Simulation summary

Q: What does phonons alone in r²SCAN, at 300 K give for Ga-I (spin-orbit: if heavy)?
A: The phonon contribution to the electrical resistivity at 300 K at the r2SCAN level, with any spin-orbit coupling (SOC) correction included is 13.90 uOhm cm and the electron MFP at 300 K (r²SCAN, incl. SOC correction if any) is 14.6 nm.

Q: What does the Boltzmann equation for a metal (on r²SCAN's electron-phonon coupling, with PBEsol's spin-orbit correction) give for intermetallic LuPd2Ag2 (space group Cmmm, orthorhombic) (spin-orbit: if heavy)?
A: The phonon contribution to the electrical resistivity at 300 K at the r2SCAN level, with any spin-orbit coupling (SOC) correction included is 6.92 uOhm cm, the minimum eigenvalue of the electron-phonon resistivity tensor ρ_e-ph at 300 K is 4.72 uOhm cm, the ratio of the largest to the smallest principal resistivity is 2.30, the electron MFP at 300 K (r²SCAN, incl. SOC correction if any) is 41.5 nm, the Drude relaxation time at 300 K (r2SCAN, with any spin-orbit correction) is 46.6 fs and the ρ(300 K) for 8 nm × 8 nm wire (r2SCAN, SOC-corrected where applicable) is 16.2 uOhm cm.